{"compound": "MnCo2ZnF8", "space_group": "Pm", "method": "HSEsol", "highest spin magnetic moment among all atomic sites [μB]": 4.645}
{"compound": "In2GaP2As", "space_group": "P3m1", "system": "Pb substituting for In (site 4 of 4), 1 in 12", "method": "r2SCAN+D3(BJ)", "remark": "doubtful", "cell spin magnetic moment [μB]": 0.375, "highest spin magnetic moment among all atomic sites [μB]": 0.047}